Calculated properties

* MoPd<sub>2</sub>Ge<sub>3</sub> (space group Pmc2<sub>1</sub>): r2SCAN meta-GGA n(Ge 4p) per atom summed over filled states 2.6, normalized first moment of the occupied Ge 4p projected density of states about E<sub>F</sub> -3.81 eV
* Pt<sub>2</sub>Zn<sub>13</sub> (space group P-1): r2SCAN meta-GGA n(Pt 5d) per atom summed over filled states 9.4, normalized first moment of the occupied Pt 5d projected density of states about E<sub>F</sub> -3.88 eV, n(Zn 3d) per atom summed over filled states 10, normalized first moment of the occupied Zn 3d projected density of states about E<sub>F</sub> -7.92 eV
* BaLaAg4 (space group Pmmm): r2SCAN meta-GGA n(Ba 5p) per atom summed over filled states 6.0, normalized first moment of the occupied Ba 5p projected density of states about E<sub>F</sub> -13.98 eV, n(La 5d) per atom summed over filled states 2.2, normalized first moment of the occupied La 5d projected density of states about E<sub>F</sub> -2.01 eV, n(La 4f) per atom summed over filled states 0.1, normalized first moment of the occupied La 4f projected density of states about E<sub>F</sub> -1.83 eV
* FeNi<sub>2</sub>P (space group Pnma): r2SCAN meta-GGA n(Fe 3d) per atom summed over filled states 6.6, normalized first moment of the occupied Fe 3d projected density of states about E<sub>F</sub> -3.21 eV, n(Ni 3d) per atom summed over filled states 8.9, normalized first moment of the occupied Ni 3d projected density of states about E<sub>F</sub> -2.50 eV, n(P 3p) per atom summed over filled states 3.9, normalized first moment of the occupied P 3p projected density of states about E<sub>F</sub> -6.07 eV